formula; symmetry; system; method; electron affinity [eV]
Sr3Se2S; Immm, orthorhombic; (001) face, a half layer of SrS termination above Sr, from the bulk band edges; r²SCAN+rVV10; 1.95